* (101) tetragonal Ca1 Sr4 Zn1 surface [P4/mmm, no. 123], film thickness 11.5 Å: PET-MAD-S 1.6 (machine-learned potential) surface energy σ 0.53 J/m^2
* (110) tetragonal Al2 Co2 Cu1 surface [I4/mmm, no. 139], film thickness 6.0 Å: PBEsol surface energy σ 1.80 J/m^2
* ZnO2 [Pa-3], (001) surface, 4.9 Å film: HSE12 (remark: doubtful: it includes the strain energy of another functional's geometry) surface energy σ 0.63 J/m^2
* (010) monoclinic Co6 Fe1 Ga3 surface [P2<sub>1</sub>/m, no. 11], film thickness 8.0 Å: SevenNet-l3i5 (machine-learned potential) surface energy σ 1.58 J/m^2
* (110) tetragonal Cu1 In2 Pd3 surface [P4/mmm, no. 123], film thickness 4.6 Å: r2SCAN surface energy σ 0.98 J/m^2
* (110) cubic Bi1 Cs1 Na2 surface [Fm-3m, no. 225], film thickness 11.5 Å: r2SCAN (remark: doubtful: the cells may differ in a second way, such as a distortion that only some of them made, so their differences needn't come from the stated change) surface energy σ 0.11 J/m^2
* La6ZnGa5 [Immm], (100) surface, 7.9 Å film: PET-MAD-S 1.6 (machine-learned potential) surface energy σ 0.86 J/m^2
* (110) tetragonal Ga3 Rh1 Sc4 surface [P4/mmm, no. 123], film thickness 11.6 Å: PBEsol surface energy σ 1.42 J/m^2
* (100) tetragonal Al1 Cu3 Ni4 surface [I4/mmm, no. 139], film thickness 7.2 Å: r2SCAN surface energy σ 2.18 J/m^2
* (11-20) rhombohedral Al1 Ba2 Pd6 Sb1 surface [R-3m, no. 166], film thickness 13.7 Å: optB88-vdW (remark: doubtful: it includes the strain energy of another functional's geometry) surface energy σ 0.84 J/m^2
* (11-20) hexagonal Ge1 Pd1 Ti1 surface [P6<sub>3</sub>mc, no. 186], film thickness 4.2 Å: LDA (remark: doubtful: it includes the strain energy of another functional's geometry) surface energy σ 1.81 J/m^2
* (100) tetragonal Au1 Ni1 Pd1 Ti1 surface [I-4m2, no. 119], film thickness 5.8 Å: PBEsol surface energy σ 2.25 J/m^2
* (110) cubic Nb1 Rh1 Sb1 surface [F-43m, no. 216], film thickness 6.5 Å: r2SCAN surface energy σ 1.23 J/m^2
* MgZn3SeTe3 [Cm], (010) surface, 4.3 Å film: r2SCAN+D3(BJ) (remark: doubtful: it includes the strain energy of another functional's geometry) surface energy σ 0.36 J/m^2
* (110) tetragonal Au2 Cu1 Ta1 surface [P4mm, no. 99], film thickness 10.1 Å: HSE06 (remark: doubtful: it includes the strain energy of another functional's geometry) surface energy σ 1.65 J/m^2
* (001) orthorhombic Br5 P1 surface [Pbcm, no. 57], film thickness 8.4 Å: HSE06 (remark: doubtful: it includes the strain energy of another functional's geometry) surface energy σ 0.05 J/m^2
* (100) orthorhombic As1 In3 Sb2 surface [Cmc2<sub>1</sub>, no. 36], film thickness 8.7 Å: WC (remark: doubtful: it includes the strain energy of another functional's geometry) surface energy σ 0.49 J/m^2
* (100) tetragonal Ag8 Ge1 surface [I4/mmm, no. 139], film thickness 17.2 Å: LDA (remark: doubtful: it includes the strain energy of another functional's geometry) surface energy σ 1.29 J/m^2
* Ba3In4Ge2 [C2/m], (010) surface, 4.8 Å film: PBEsol surface energy σ 0.68 J/m^2
* PtTe5 [P2/m], (100) surface, 20.4 Å film: LDA (remark: doubtful: it includes the strain energy of another functional's geometry) surface energy σ 0.42 J/m^2
* (100) tetragonal Ge3 Nb1 Ti4 surface [I4/mcm, no. 140], film thickness 10.0 Å: r2SCAN surface energy σ 2.19 J/m^2
* Co5GeSi4 [P4/m], (110) surface, 13.6 Å film: PET-OMat-S (machine-learned potential) surface energy σ 0.98 J/m^2
* BaSnO3 [R-3], (11-20) surface, 5.7 Å film: HSE12 (remark: doubtful: it includes the strain energy of another functional's geometry) surface energy σ 0.65 J/m^2
* Ba4AsP [P4/mmm], (101) surface, 4.4 Å film: WC (remark: doubtful: it includes the strain energy of another functional's geometry) surface energy σ 0.40 J/m^2
* (10-10) hexagonal Ba2 Mg6 Sn3 surface [P-62m, no. 189], film thickness 7.6 Å: SevenNet-l3i5 (machine-learned potential) surface energy σ 0.44 J/m^2
* CaInO2Cl [C2/m], (100) surface, 21.6 Å film: HSE06 surface energy σ 0.75 J/m^2
* (111) L12 AgCu<sub>3</sub> surface [Pm-3m, no. 221], film thickness 6.4 Å: WC (remark: doubtful: it includes the strain energy of another functional's geometry) surface energy σ 1.41 J/m^2
* (110) tetragonal Fe1 Mn4 Ni4 Pt1 surface [P4mm, no. 99], film thickness 4.1 Å: PET-OMat-S (machine-learned potential) surface energy σ 1.84 J/m^2
* (11-20) rhombohedral Lu2 Te3 surface [R-3, no. 148], film thickness 7.3 Å: HSE06 surface energy σ 0.47 J/m^2
* (11-20) rhombohedral In3 N5 Sc2 surface [R3m, no. 160], film thickness 7.0 Å: r2SCAN surface energy σ 1.59 J/m^2
* (100) monoclinic Ca2 O8 Zr3 surface [C2/m, no. 12], film thickness 5.2 Å: rigid-ion Morse (force field) surface energy σ 0.70 J/m^2
* (010) monoclinic Mo1 O5 V1 surface [Cm, no. 8], film thickness 9.3 Å: MACE-MPA-0 (machine-learned potential) surface energy σ 0.53 J/m^2